Simulation summary

We ran DFT-LDA on TlAlH4 [I4/mcm] (+4.5% biaxial strain in the (001) plane, other dimensions held) (remark: doubtful: the gap is so narrow that the bands may be crossed or inverted) and found that its computed smallest direct gap is 0.038 eV.
We ran DFT (PBEsol) on CaGa2S4 (calcium thiogallate) [Cccm, no. 66] (uniaxial strain ε = -1.5% along [100]) and found that its strain energy is 1.932 meV/atom and its longitudinal stress in uniaxial tension (+) or compression (−) is -1.840 GPa.